First-principles data

La1 Ni5 Si3 in #63 / DFT-r2SCAN / absorption cross section per unit volume of a small sphere in water from 400 to 700 nm: 20 μm²/μm³ / absorption cross section per unit volume of a small sphere in water from 700 to 1350 nm: 5.3 μm²/μm³